amorphous InGaZnO4 of low density (4.75 g/cm³), O vacancy (charge +1; the missing O was bonded to 1 In, 1 Ga and 2 Zn; nearest metals Ga at 2.0 Å, In at 2.1 Å, Zn at 2.7 Å, Zn at 2.8 Å and In at 3.3 Å); LAK on r2SCAN geometries (remark: not checked against measurements; a learned potential made the glass; this form is never the stable one in HSE06); rms width of the whole ESR spectrum from In, Ga and H hyperfine coupling: 371.2 mT; overall ESR hyperfine broadening from In, Ga and H nuclei (standard deviation σ, single dominant nucleus excluded): 73.4 mT; spin-density participation ratio normalised to a cell of about 170 atoms: 0.055